compound, theory, remark, "rate constant k_hop(25 °C) per path, easiest direction [s⁻¹]", "rate constant k_hop(100 °C) per path, easiest direction [s⁻¹]", "rate constant k_hop(250 °C) per path, easiest direction [s⁻¹]", "rate constant k_hop(400 °C) per path, easiest direction [s⁻¹]"
a single Ir adatom on Ir(111) with Au in a quarter of its top layer, transition-state theory on PBEsol with r²SCAN+rVV10's prefactor, not checked against measurements; the added element's arrangement is assumed, 1.9e-12, 1.4e-07, 0.047, 55